formula, system, functional, in-plane ⟨Y_2D⟩ [N/m]
CdI₂, 2D form, r²SCAN+D3(BJ), 26.05
HfS₂, 2D form, PBEsol, 80.77
NaBiCl₄, 2D form, PBEsol, 15.16
ZrSSe, sheet, MACE-MPA-0 (machine-learned potential), 85.18